Simulation summary

## (001) TbInF$_{4}$ surface [Cm]
DFT-r2SCAN results
surface energy per unit area: 0.0 J m⁻²

## (001) Ga$_{3}$N$_{2}$O$_{2}$F$_{11}$ surface [C2/m]
r2SCAN+rVV10 results
surface energy per unit area: 0.6 J m⁻²

## Sc2MgAl5 [P4/mmm], (113) surface
r2SCAN+rVV10 results
surface energy per unit area: 1.6 J m⁻²

## (201) Zn$_{3}$SiAs$_{2}$Se$_{2}$ surface [P$\bar{4}$m2]
DFT-r2SCAN results
remark: may be polar
surface energy per unit area: 0.7 J m⁻²

## AgCu2PSe4 [Pmn21], (230) surface
DFT-r2SCAN results
remark: perhaps lowered by a distortion
surface energy per unit area: 0.2 J m⁻²

## Na2InAlGe4 [Cc], (11-3) surface
r2SCAN+rVV10 results
remark: may be polar
surface energy per unit area: 0.8 J m⁻²

## (01$\bar{1}$8) calcite-type GaBO$_{3}$ surface [R$\bar{3}$c]
DFT-r2SCAN results
surface energy per unit area: 1.1 J m⁻²

## (101) MgSnAsP surface [I2$_{1}$2$_{1}$2$_{1}$]
r2SCAN+rVV10 results
surface energy per unit area: 0.9 J m⁻²

## (001) Na$_{7}$Ca$_{2}$Pd surface [P4/mmm]
DFT-r2SCAN results
surface energy per unit area: 0.2 J m⁻²

## (110) HgZn$_{3}$O$_{4}$ surface [Pmn2$_{1}$]
DFT-r2SCAN results
surface energy per unit area: 0.9 J m⁻²

## LuO(NO3) [I-4], (130) surface
DFT-r2SCAN results
remark: perhaps lowered by a distortion
surface energy per unit area: 0.3 J m⁻²

## (111) CaPt$_{6}$O$_{8}$ surface [Pm$\bar{3}$]
DFT-r2SCAN results
surface energy per unit area: 1.6 J m⁻²

## LaYO2Te [I4mm], (110) surface
DFT-r2SCAN results
surface energy per unit area: 1.1 J m⁻²

## (100) CsLiMg$_{3}$Bi$_{2}$Se surface [Aem2]
r2SCAN+rVV10 results
remark: may be polar
surface energy per unit area: 0.6 J m⁻²

## (100) In$_{4}$GeTe$_{5}$ surface [I4/m]
r2SCAN+rVV10 results
surface energy per unit area: 0.4 J m⁻²

## (111) CsCl-type LiAg surface [Pm$\bar{3}$m]
DFT-r2SCAN results
surface energy per unit area: 0.8 J m⁻²

## Y5Ge6 [Cmmm], (010) surface
DFT-r2SCAN results
surface energy per unit area: 0.8 J m⁻²

## (11$\bar{1}$) YTa$_{2}$O$_{5}$N surface [Pc]
DFT-r2SCAN results
surface energy per unit area: 1.6 J m⁻²

## PbLa2S4 [I-42d], (110) surface
r2SCAN+rVV10 results
surface energy per unit area: 0.8 J m⁻²

## (100) PtSiS surface [P2$_{1}$3]
r2SCAN+rVV10 results
surface energy per unit area: 1.5 J m⁻²

## SrCa2Zn4ON4 [R3m], (0001) surface
DFT-r2SCAN results
surface energy per unit area: 1.0 J m⁻²

## LiTiO2 [P-4m2], (001) surface
DFT-r2SCAN results
surface energy per unit area: 0.9 J m⁻²

## TeO2 [I41/amd], (102) surface
DFT-r2SCAN results
remark: perhaps lowered by a distortion
surface energy per unit area: 0.1 J m⁻²

## stannite Cu2CdSnS4 [I-42m], (001) surface
r2SCAN+rVV10 results
remark: may be polar
surface energy per unit area: 1.2 J m⁻²

## (110) TlNbI$_{3}$Br$_{2}$Cl surface [P1]
r2SCAN+rVV10 results
remark: may be polar
surface energy per unit area: 0.2 J m⁻²

## (100) Zn$_{3}$BeSi$_{2}$O$_{8}$ surface [C2]
DFT-r2SCAN results
surface energy per unit area: 1.1 J m⁻²

## (11$\bar{2}$3) V$_{2}$Mo$_{6}$MnFe surface [R3m]
DFT-r2SCAN results
surface energy per unit area: 2.9 J m⁻²

## (11$\bar{1}$) Ag$_{2}$AsS$_{3}$ surface [Cm]
DFT-r2SCAN results
surface energy per unit area: 0.2 J m⁻²

## (111) half-Heusler ZrNiBi surface, no spin
DFT-r2SCAN results
surface energy per unit area: 0.9 J m⁻²

## Au2Be [Pnnm], (012) surface
DFT-r2SCAN results
surface energy per unit area: 0.8 J m⁻²

## (71$\bar{2}$) CdAlGe$_{3}$Si$_{3}$AsS surface [Cm]
DFT-r2SCAN results
surface energy per unit area: 1.0 J m⁻²

## (101) ZnCo$_{2}$Se$_{4}$ surface [C2/m], no spin
r2SCAN+rVV10 results
surface energy per unit area: 0.5 J m⁻²